DFT results

wurtzite GaN (P63mc), Pd on Ga's site, charge -1, spin 1, about Cs symmetry, nucleus: Pd with 4 N at 2.14 to 2.16 Å, part of the defect and with the most spin | HSE06 (remark: transition-metal guests' couplings missed their lab check; the orbital term is left out, and may be large) | principal ¹⁰⁵Pd hyperfine value (smallest in size) 50.0 MHz | principal ¹⁰⁵Pd hyperfine value (middle in size) 82.1 MHz | principal ¹⁰⁵Pd hyperfine value (largest in size) 87.7 MHz | core-polarization part of the isotropic ¹⁰⁵Pd hyperfine coupling 19.4 MHz
monoclinic ZrO2 (P21/c), Pd on Zr's site, charge -3, spin 1/2, about C1 symmetry, nucleus: Pd with 4 O at 2.09 to 2.26 Å, part of the defect and with the most spin | HSE06 (remark: transition-metal guests' couplings missed their lab check; the orbital term is left out, and may be large) | principal ¹⁰⁵Pd hyperfine value (smallest in size) 93.4 MHz | principal ¹⁰⁵Pd hyperfine value (middle in size) 101 MHz | principal ¹⁰⁵Pd hyperfine value (largest in size) 229 MHz | core-polarization part of the isotropic ¹⁰⁵Pd hyperfine coupling 27.4 MHz